| Crystal | Case | Theory | Mg(center)–H(ligand) distance [Å] | Mg–O separation [Å] | Angle between the Mg–H and Mg–O bonds [deg] |
|---|---|---|---|---|---|
| gaseous MgH(OH) | name: hydrido(hydroxo)magnesium | ωB97X-D3(BJ) | 1.690 | 1.766 | 180 |